According to HSEsol, cesium germanium chloride (CsGeCl3) (#186) has a ΔH_f of -1.40 eV per atom.

At the DFT-r2SCAN level, Ir2Mo3Hf3 (#155) shows a ΔH_f of -0.38 eV per atom.

According to DFT-r2SCAN, Li4AgCl5 (I-4) has a ΔH_f of -1.77 eV per atom.

When CdCl2 (R-3m) is measured, the formation enthalpy is -93 kcal/mol (291 K). According to vdW-DF3-opt2, cadmium chloride (CdCl2) (#166) has a ΔH_f of -1.26 eV per atom.

According to DFT-r2SCAN, Zn2MnBa2P2O2 (#139) has a ΔH_f of -1.55 eV per atom.

According to r²SCAN+rVV10, BeBO2Br (P21) has a ΔH_f of -2.19 eV per atom.

According to rev-vdW-DF2, NaGeCl3 (#161) has a ΔH_f of -1.35 eV per atom.

According to DFT-PBE, IrCsSe2 (#160) has a ΔH_f of -0.57 eV per atom.

According to r²SCAN+U+rVV10, FePb3As8O24 (#162) has a ΔH_f of -1.46 eV per atom.

At the r²SCAN+rVV10 level, BaAg2CdSb2 (P21/m) shows a ΔH_f of -0.49 eV per atom.

At the DFT-r2SCAN level, Hf9Re4Cu (P63/mmc) shows a ΔH_f of -0.33 eV per atom.

According to DFT-r2SCAN, Sn4ZrLu (#109) has a ΔH_f of -0.46 eV per atom.